La2O2Se (P-3m1)
functional: DD-r2SCANH with spin-orbit coupling
difference between the lowest direct and fundamental band gaps (E_dir − Eg) in DD-r2SCANH: 0.25 eV

Y4Se5 (I4/m)
functional: r2SCAN, for the best-conducting or the mean polarisation
lowest plasmon excitation energy (polarization-averaged or polarized along the best-conducting direction): 1.79 eV

BaTiOF4 (Pbcm)
functional: r2SCAN
E_f: -3.91 eV per atom

Cd(IO3)2 (cadmium(II) iodate) (P212121)
functional: r2SCAN+D4
E_f: -0.64 eV per atom